{"formula": "monoclinic Tl₂Zr₂SnSe₆", "sg": "C2/m", "xc": "HSE", "calculated direct gap Eg^dir [eV]": 1.81, "calculated band gap including spin-orbit coupling [eV]": 1.44, "calculated direct band gap with SOC [eV]": 1.77}
{"formula": "monoclinic C₆H₄Cl₂O₂", "sg": "P2₁/c", "xc": "r²SCAN+rVV10", "shortest H–O bond length [Å]": 0.97, "shortest C–H bond length [Å]": 1.08, "shortest C–O bond length [Å]": 1.35, "nearest-neighbour C–C distance [Å]": 1.39, "shortest C–Cl bond length [Å]": 1.73}